Computed values

[DFT (PBEsol)] HfZrTiGeO8 (space group I-4): electron effective mass = 2.36 m_e
[GLLB-SC] MgCd3Hg2Zn2Te8 (space group C2): electron effective mass = 0.07 m_e
[DFT (PBEsol)] K4IBr2Cl (space group I4/mmm): electron effective mass = 0.33 m_e
[DFT (PBE)] MgZnSe2 (space group R3m): electron effective mass = 0.13 m_e
[rev-vdW-DF2] Zn2PI (space group R3m), free-standing 2D crystal, 4-layer-thick film: electron effective mass = 0.16 m_e
[DFT (PBE)] NaLiNb2Br12 (space group Pc), free-standing 2D crystal, 2-layer-thick film (remark: doubtful): electron effective mass = 1.65 m_e
[rev-vdW-DF2] InGaSSe (space group R3m): electron effective mass = 0.11 m_e
[DFT (PBEsol)] CdMg3S2Se2 (space group Cmm2): electron effective mass = 0.20 m_e
[r²SCAN+D3(BJ)] CdZn3O4 (space group Amm2): electron effective mass = 0.16 m_e
[DFT (PBE)] Al4AsP2Sb (space group Amm2): electron effective mass = 0.28 m_e
[rSCAN] CsK3Cl4 (space group Pm-3m): electron effective mass = 0.46 m_e
[DFT (PBE)] LaSbO4 (space group Pbcn): electron effective mass = 0.55 m_e
[DFT (PBE)] Ge2COS (space group Cc): electron effective mass = 0.37 m_e
[rev-vdW-DF2] Hf2SSe3 (space group Pm), free-standing 2D crystal, 2-layer-thick film: electron effective mass = 0.34 m_e
[optB88-vdW] WMoSe3Te (space group Pmn2_1), free-standing 2D crystal, 1 monolayer: electron effective mass = 0.54 m_e
[mBJ] NaLaHfZrO6 (space group I-4) (remark: doubtful): electron effective mass = 7.49 m_e
[DFT (LDA)] Y2ScInN4 (space group I-4m2): electron effective mass = 0.30 m_e
[DFT (LDA)] CsHgSbSe2S (space group Cmc2_1): electron effective mass = 0.21 m_e
[DFT (PBE)] Bi2Sb2SeSTe4, free-standing 2D crystal: electron effective mass = 0.10 m_e
[DFT (LDA)] SnPbGe2Se4 (space group Pm) (remark: doubtful: the gap is so narrow that the bands may be inverted): electron effective mass = 0.21 m_e
[DFT (PBE)] Sr2PbMgNb2O9 (space group P-3m1) (remark: doubtful): electron effective mass = 0.75 m_e
[DFT (PBEsol)] In2GaP3 (space group P1): electron effective mass = 0.07 m_e
[DFT (LDA)] CuTe2Cl (space group P2_1/c): electron effective mass = 0.59 m_e
[DFT (PBEsol)] Ta3NbN4O4 (space group Cm) (remark: doubtful): electron effective mass = 0.88 m_e